[PBEsol] rhombohedral ZrHgSe2 (#166): formation energy = -1.0 eV/atom
[PBEsol] orthorhombic ordered W0.5Mo0.5Pt (#47) (remark: without LO-TO splitting): highest zone-center phonon = 202 cm-1
[HSE06] CaZnN (P42/mmc): calculated band gap = 0.0 eV
[r2SCAN+SOC] orthorhombic ordered RbBr0.75I0.25 (#65): calculated smallest direct gap = 4.253 eV
[HSE06] orthorhombic Ta2NbV3Mn6 (#65), +2% biaxial strain in the (010) plane: volume = 13 Å³/atom
[r2SCAN+D3(BJ)] rhombohedral ordered Mg0.2Cd0.2Zn0.6S (#160) (remark: doubtful: it includes the strain energy of another functional's geometry): formation energy = -1.1 eV/atom
[PBEsol] orthorhombic CsLi2Bi (#59): formation energy = -0.5 eV/atom
[MACE-MPA-0 (machine-learned potential)] In3Ga2P4Sb (Cm): volume = 26 Å³/atom
[PBEsol] rhombohedral InGa3BP5 (#160): formation energy = -0.2 eV/atom
[r2SCAN] orthorhombic PtTiCu2 (#65): formation energy = -0.2 eV/atom
[HSE06] tetragonal EuAg2GaGe (#107): elastic constant C13 = 51.57 GPa, elastic constant C33 = 104.7 GPa, elastic constant C44 = 34.81 GPa, largest spin moment on one atom = 6.999 μB, Poisson's ratio (Hill average) = 0.285, longitudinal speed of sound in a polycrystal = 3.637 km/s
[HSE06] orthorhombic SnSi4C (#44): calculated band gap = 0.0 eV
[PBEsol] monoclinic ordered FrCs0.5K1.5Br3 (#12): electron effective mass = 0.35 m_e
[rVV10] Sn3S4Se2 (C2/m) (remark: without LO-TO splitting): highest zone-center phonon = 294 cm-1
[MS0] hexagonal WRu3 (#194): volume = 14 Å³/atom
[PBEsol] tetragonal HfMoCu (#129): formation energy = -0.2 eV/atom
[r2SCAN] tetragonal Mn5Fe3N2 (#139): formation energy = -0.2 eV/atom
[PBEsol] rhombohedral ordered Mg0.75Cd0.25Te0.25S0.75 (#160), +1% uniaxial strain along [11-20]: volume = 25 Å³/atom
[r2SCAN] orthorhombic PtRh2Cu (#65): formation energy = 0.0 eV/atom
[r2SCAN] trigonal Pd3AuSn2 (#164): lattice constant a = 4.570 Å, lattice constant c = 5.745 Å, density = 12.04 g/cm³, mean distance to the nearest neighbour = 2.737 Å
[r2SCAN+rVV10] CsKCdO2 (C2/m) (remark: doubtful): hole mass (harmonic mean over directions) = 2.121 m_e
[PBEsol] rhombohedral RbBa2TlI6 (#146): volume = 51 Å³/atom
[r2SCAN+SOC] trigonal TiTaGaC (#164), +1.5% biaxial strain in the (0001) plane: calculated band gap = 0.0 eV
[PBEsol] monoclinic B5P2AsBi2 (#5): static dielectric constant = 13
[optPBE-vdW] trigonal CrTaAs2 (#164): density of states within about 0.4 eV of the Fermi level = 0.629 states/eV per atom, largest spin moment on one atom = 2.764 μB
[BEEF-vdW] tetragonal LiAgGa2Se4 (#121): formation energy = -0.7 eV/atom
[HSE06] orthorhombic Pt3In (#65) (remark: doubtful: it includes the strain energy of another functional's geometry): energy relative to the Pm-3m structure = 89.73 meV/atom
[TM] orthorhombic Co2TaSi2 (#69): density of states within about 0.4 eV of the Fermi level = 0.500 states/eV per atom
[HSE06] monoclinic ordered CdSnP1.5Sb0.5 (#5): calculated smallest direct gap = 0.767 eV
[vdW-DF3-opt2] tetragonal Ta2NbVN4 (#99) (remark: not the ground state; doubtful): density of states within about 0.2 eV of the Fermi level = 0.574 states/eV per atom
[PET-OMat-S (machine-learned potential)] Ta2Zr2VN5 (P-6m2): bulk modulus = 278 GPa
[r2SCAN+SOC] cubic MgPtPdAl (#216): density of states within about 0.2 eV of the Fermi level = 0.368 states/eV per atom, mean Fermi velocity = 8.718 10⁵ m/s